[strained cells' levels (r²SCAN, without spin-orbit coupling)] Cd2Te3O8 in P1: deformation potential constant E1 for electrons = 1.4 eV
[r2SCAN meta-GGA] LiCuMn7Te12 in P-3m1: formation energy = -0.47 eV per atom
[r²SCAN+U] Ni2O3 in C2/m: ρ_calc = 5.54 g/cc; vs experiment: Ni2O3 (phase not stated): density 4.84 g/cm³
[r2SCAN meta-GGA] Sc3PtAu2Si2Sb in Imm2: formation energy = -0.93 eV per atom
[r²SCAN+rVV10] Ba5O4 in Immm: net magnetic moment μ = 0.00 Bohr magnetons per atom
[r2SCAN meta-GGA] CoGa2 in Fm-3m: bulk modulus B0 = 124 GPa
[r2SCAN meta-GGA] Ti3NbN4 in Pm-3m: r2SCAN resistivity of a square wire of width 8 nm at room temperature, including any spin-orbit correction = 30.2 μΩ·cm, electron transport relaxation time τtr at room temperature (Drude model, r2SCAN, incl. any SOC correction) = 2.7 fs, ρph(77 K) from Ziman's formula (r2SCAN, with any SOC correction) = 3.21 μΩ·cm, ħω_p (r2SCAN, incl. any SOC correction) = 8.38 eV, temperature coefficient of the phonon-limited resistivity at room temperature (r2SCAN, with any spin-orbit correction) = 0.391 % per K, maximum-to-minimum directional resistivity ratio from r2SCAN with any spin-orbit coupling correction = 1.00
[r2SCAN meta-GGA] KH in P63/mmc: formation energy = -0.27 eV per atom; vs experiment: KH (Fm-3m): formation enthalpy -57.72 kJ/mol (298 K)